First-principles data

| Crystal | Space group | Case | Method | Remark | Result |
|---|---|---|---|---|---|
| reaction Mo((CH3)3CN)2(N(CH3)2)2* → Mo(CH3C(CH2)(CH3)N)((CH3)3CN)(N(CH3)2)2* + H* on Mo(110) precovered with 1.7 N(CH3)2 per nm² | - | slab area 1.75 × 10⁻¹⁴ cm² per cell | optB88-vdW//rev-vdW-DF2 | the same calculation in rev-vdW-DF2 missed its lab check on clean surfaces' barriers | E_a from the adsorbed reactant 0.59 eV; transition-state level on the energy profile, with the gas-phase reactant as zero -3.66 eV; ΔE_TS relative to the clean surface (gas-phase reference for both) 0.17 eV |
| 4H-SiC | P63mc | Te migration by the vacancy mechanism, path: the lowest for long-range travel within one plane, on Si's site, paired with a vacancy of Si, charge -2 | DFT (r2SCAN) | not checked against measurements | lowest principal value of the migration dipole tensor, P_saddle − ⟨P_ground⟩ with the ground state averaged over its orientations (positive when it dilates the lattice) -2.8 eV; intermediate principal component of the activation elastic dipole, saddle point minus orientation-averaged ground state (positive if it expands the crystal) 4.4 eV; largest eigenvalue of ΔP_ij = P_ij(saddle) − ⟨P_ij(ground state)⟩ averaged over orientations (positive for lattice expansion) 21.4 eV |